First-principles data

LDA against the same structure relaxed again predicts that CsCl-type GaIr (compare: structure) has an energy in LDA above the lower structure in its try's report of 7 meV per atom.